Simulation summary

Crystal; Case; Theory; Result
CrSi2-type niobium digermanide; NM calculation; r2SCAN meta-GGA; volume 16.2 Å³/atom
trirutile Cr2MoO6; -; r2SCAN meta-GGA; "density 5.33 g/cm³; energy above competing phases 15 meV/atom; cohesive energy 5.57 eV/atom"